First-principles data

Calculations on cubic ZnS (F-43m) with In at 1.56% of the Zn positions and a dopant density of 4.0 × 10²⁰ /cm³ (neutral impurities periodically arranged on sites of -43m symmetry, cell dimensions from r2SCAN for the undoped crystal) with r2SCAN meta-GGA (remark: not checked against measurements) yield an interatomic distance from In averaged over its first nearest neighbors (1NN) of 2.597 Å, a shift of In away from its nominal lattice site of 0.00 Å, a total moment μ_tot per dopant of 0.93 μB and an average distance from the original host atom to its nearest neighbors before substitution of 2.334 Å.